- FeCoRh2 (P4/mmm, #123): DFT-r2SCAN orbital-resolved DOS at EF for Fe 3d (eV⁻¹ per Fe atom) 0.46, orbital-resolved DOS at EF for Co 3d (eV⁻¹ per Co atom) 0.76, orbital-resolved DOS at EF for Rh 4d (eV⁻¹ per Rh atom) 0.40
- V3CoNi4 (I4/mmm): DFT-r2SCAN orbital-resolved DOS at EF for V 3d (eV⁻¹ per V atom) 0.86, orbital-resolved DOS at EF for Co 3d (eV⁻¹ per Co atom) 0.47, orbital-resolved DOS at EF for Ni 3d (eV⁻¹ per Ni atom) 0.40
- La3Al3Sn2 (Cmcm, #63): DFT-r2SCAN orbital-resolved DOS at EF for La 5d (eV⁻¹ per La atom) 0.87, orbital-resolved DOS at EF for La 4f (eV⁻¹ per La atom) 0.074, orbital-resolved DOS at EF for Al 3p (eV⁻¹ per Al atom) 0.28, orbital-resolved DOS at EF for Sn 5s (eV⁻¹ per Sn atom) 0.028, orbital-resolved DOS at EF for Sn 5p (eV⁻¹ per Sn atom) 0.15
- Sr4LaTi5O15 (C2/m, #12): r2SCAN+U orbital-resolved DOS at EF for Sr 4d (eV⁻¹ per Sr atom) 0.020, orbital-resolved DOS at EF for La 5d (eV⁻¹ per La atom) 0.033, orbital-resolved DOS at EF for La 4f (eV⁻¹ per La atom) 0.045, orbital-resolved DOS at EF for Ti 3d (eV⁻¹ per Ti atom) 0.67, orbital-resolved DOS at EF for O 2p (eV⁻¹ per O atom) 0.013